We ran r2SCAN with HSE06 band edges on Al at the Mg position (AlMg) in Sr2MgH6 (#164) (in equilibrium with the host's decomposition products) and found that its midgap formation energy is -0.02 eV. We ran DFT (r2SCAN) on the (100) surface plane of tetragonal MnFeAs (#129) (a half layer of MnFeAs termination above MnFeAs) and found that its γ_surf is 1.32 J/m². We ran DFT (r2SCAN) on the (1-10) surface of BaBi6O4(PO4)4 (P-1) (ending in Bi over O) and found that its γ_surf is 0.67 J/m². When the (001) surface plane of Ca4Mg3Ag (#123) (Ca termination above Ag) is calculated with DFT (r2SCAN), the work function φ is 2.94 eV.